Calculated properties

r2SCAN ΔSCF on r2SCAN+rVV10 geometries run on hydroxylated (-111) surface of monoclinic HfO2 with 2.3 terminal and 2.3 bridging OH groups per nm², surface Hf atom (bonded to 6 O, and to N of the adsorbate; 1.5 Å below the adsorbate-free surface's top heavy atom) beside the adsorbed product of the step O-Ta(NtBu)(NEt2)2* + H2O → O-Ta(NtBu)(NEt2)(OH)* + HNEt2 (earlier: Ta(NtBu)(NEt2)3 binds at O-H and loses NEt2 as HNEt2), coverage 0.76 per nm² (remark: its lab check passed, but had no case like this; its calibration, in a metal, may not carry over; the product may have lower forms; less sure for a transition metal in a compound) finished: Hf 4f7/2 binding energy (referenced to the vacuum level of the adsorbate-free surface, calibrated to one measured line) = 21.23 eV